{"compound": "W8Cr", "space_group": "R-3", "method": "r2SCAN meta-GGA", "ρ [g/cm3]": 18.16, "E_compound − E_competing phases [meV/atom]": 67, "E_coh [eV atom⁻¹]": 7.40, "total density of states (TDOS) at EF [per eV per atom]": 0.42}
{"compound": "CoPtO2", "space_group": "R-3m", "method": "r2SCAN meta-GGA", "ρ [g/cm3]": 11.59, "E_compound − E_competing phases [meV/atom]": -110, "E_coh [eV atom⁻¹]": 5.07, "total density of states (TDOS) at EF [per eV per atom]": 0.10}
{"compound": "Sr", "space_group": "Fm-3m", "method": "vdW-DF3-opt2", "ρ [g/cm3]": 2.81, "E_compound − E_competing phases [meV/atom]": 0, "total density of states (TDOS) at EF [per eV per atom]": 1.03, "experiment": "density = 2540 kg/m³ (293 K)"}
{"compound": "chalcopyrite CuGaSe2", "space_group": "I-42d", "method": "r²SCAN+rVV10", "ρ [g/cm3]": 5.62, "E_coh [eV atom⁻¹]": 3.70, "experiment": "density = 5.56 g/cm³ (chalcopyrite), cohesive energy = 3.456 eV per atom (mass spectrometry)"}